First-principles data

r2SCAN+rVV10 run on adsorbed SiCl4 on fluorinated bixbyite-phase In2O3(111) with a bridging F density of 3.4 nm⁻², non-dissociative adsorption, θ = 0.56 nm⁻² (remark: not checked against measurements; at best metastable, as a reacted form is lower in r2SCAN+rVV10; a bond of the surface opens) finished: ΔE_ads (negative means binding) = -1.08 eV
ωB97M-V//r2SCAN+rVV10 run on WOCl4 adsorbed on clean Ge(100)-(2×2), primitive cell, buckled dimers, non-dissociative adsorption, θ = 0.78 nm⁻² (remark: the same calculation in r2SCAN+rVV10 missed its lab check; at best metastable, as a reacted form is lower in r2SCAN+rVV10) finished: ΔE_ads (negative means binding) = -1.84 eV
rev-vdW-DF2 run on HCl adsorbate on Ir(111) (remark: this method missed its lab check) finished: binding energy to the surface (negative if bound) = -0.27 eV
HSE06-D3//r2SCAN+rVV10 run on acetone adsorbed on bare Cu2O(111), coverage 0.81 per nm², intact finished: ΔE_ads (negative means binding) = -1.33 eV
RPBE//rev-vdW-DF2 run on atomic I adsorbed on Ni-terminated δ-Ni2Si(100) (axes b < a < c) precovered with 6.7 I per nm², 1.05 nm² cell (remark: the same calculation in rev-vdW-DF2 missed its lab check on clean surfaces) finished: binding energy to the surface (negative if bound) = -1.26 eV, adsorption energy penalty vs. the clean surface (positive = weaker binding) = 1.28 eV
RPBE-D3//r2SCAN+rVV10 run on Si(100)-(2×1) with one Cl on each dimer atom and adsorbed OH, non-dissociative adsorption, θ = 0.85 nm⁻² (remark: not checked against measurements; at best metastable, as a reacted form is lower in r2SCAN+rVV10; a bond of the surface opens) finished: ΔE_ads (negative means binding) = -2.47 eV
rev-vdW-DF2 run on PF3 adsorbed on Si-terminated tetragonal MoSi2(112) precovered with 15.7 Si per nm², 1.65 nm² cell (remark: this method missed its lab check on clean surfaces; the search may have missed a lower arrangement of the layer; the layer is metastable) finished: binding energy to the surface (negative if bound) = -0.42 eV
RPBE-D3//r2SCAN+rVV10 run on toluene adsorbed on α-cristobalite SiO2(101) with 4.9 single silanols per nm², coverage 0.61 per nm², intact (remark: the same calculation in r2SCAN+rVV10 missed its lab check) finished: ΔE_ads (negative means binding) = -0.63 eV